Computed values

substitutional Sn on the Ru site in amorphous Ru70Ta30, mean value over the sites sampled
functional: DFT (r2SCAN)
remark: this method missed its lab check; a learned potential made the glass; other atoms move most in some hops; sites were chosen for an easy hop of the host's atom
ΔQ relative to Ru self-diffusion (ΔE_m − E_b, vacancy mechanism, E_b > 0 for attraction): -0.98 eV